Calculations on a vacant Ga site (Va_Ga) in zinc-blende GaP [No. 216] (charge 0, spin 3/2, about Td symmetry, nucleus: Ga with 4 P at 2.36 to 2.38 Å, 2.36 Å from the atom with the most spin, mean of 12 alike) with HSE (remark: the isotropic part lacks core polarization) yield a ⁶⁹Ga isotropic hyperfine coupling of -10.7 MHz and a dipolar hyperfine coupling T(⁶⁹Ga) (A∥ = A_iso + 2T) of 1.67 MHz.
With r2SCAN on HSE06 geometries, we obtain for Ga-site Mn (Mn_Ga) in wurtzite GaN (charge +2, spin 1, about C3v symmetry, nucleus: Ga with 4 N at 1.92 to 2.05 Å, 3.21 Å from the atom with the most spin, mean of 9 alike) (remark: the isotropic part lacks core polarization; in a test radical the isotropic part was over 25% off the all-electron value) a ⁶⁹Ga isotropic hyperfine coupling of 26.6 MHz and a dipolar hyperfine coupling T(⁶⁹Ga) (A∥ = A_iso + 2T) of 2.12 MHz.
With PBEsol on HSE06 geometries, we obtain for Ga-site Zn (Zn_Ga) in monoclinic Ga2O3 (charge 0, spin 1/2, on the Ga site with 4 O at a mean 1.84 Å, about Cs symmetry, nucleus: Ga with 6 O at 1.93 to 2.14 Å, 4.7 Å from the atom with the most spin, mean of 2 alike) (remark: the isotropic part lacks core polarization) a ⁶⁹Ga isotropic hyperfine coupling of -4.88 MHz and a dipolar hyperfine coupling T(⁶⁹Ga) (A∥ = A_iso + 2T) of 0.38 MHz.
Calculations on a vacancy of Zn next to a vacancy of Zn in InGaZnO4 [P2/m] (Ga and Zn ordered in rows, charge -1, spin 1/2, about C1 symmetry, nucleus: Ga with 5 O at 1.88 to 2.06 Å, 2.89 Å from the atom with the most spin) with r2SCAN on HSE06 geometries (remark: the isotropic part lacks core polarization; in a test radical the isotropic part was over 25% off the all-electron value) yield a ⁶⁹Ga isotropic hyperfine coupling of -61.0 MHz and a dipolar hyperfine coupling T(⁶⁹Ga) (A∥ = A_iso + 2T) of 1.68 MHz.
With HSE, we obtain for an arsenic–gallium divacancy (Va_As–Va_Ga) in zinc-blende GaAs [No. 216] (charge -1, spin 1/2, about Cs symmetry, nucleus: Ga with 4 As at 2.45 to 2.47 Å, 4.07 Å from the atom with the most spin) (remark: this charge is never the stable one; the isotropic part lacks core polarization) a ⁶⁹Ga isotropic hyperfine coupling of 86.2 MHz and a dipolar hyperfine coupling T(⁶⁹Ga) (A∥ = A_iso + 2T) of 5.47 MHz.